Computed values

Compound  Symmetry  System  Method  Remark  Work function [eV]
RuIrO4  I41md  (110) surface, 6.7 Å film  LDA  -  5.9
Cr1 Mo2 N4 V1 (112̄0) surface  P3m1, trigonal  6.9 Å thick film  r²SCAN+rVV10  -  4.2
S3 Zr1  -  chlorine at the sulfur position (3-fold site) in a sheet, x_Cl = 16.7%  SCAN  doubtful: the k-mesh, or the interpolation on it, may be too coarse  5.2
In6 Mg1 Ni1 Sr2 (101̄0) surface  P3̄m1, trigonal  6.0 Å thick film  BEEF-vdW  -  3.6